DFT results

With PET-MAD-S 1.6 (machine-learned potential), we obtain for F4 Ga1 Tl1 (space group I$\bar{4}$m2) a bulk modulus B$_{0}$ of 27 GPa.
Calculations on GaP (space group Pa-3) with r2SCAN meta-GGA yield a bulk modulus B$_{0}$ of 85 GPa. Measurements on GaP (F-43m) find a bulk modulus of 88.8 GPa (single crystal, 300 K, from single-crystal elastic constants).
Calculations on Hf2Ti2VN5 (space group R3m) with SevenNet-0 (machine-learned potential) yield a bulk modulus B$_{0}$ of 257 GPa.
With PET-OMat-S (machine-learned potential), we obtain for Co3 Mo1 Rh3 Ti1 (space group P4mm) a bulk modulus B$_{0}$ of 220 GPa.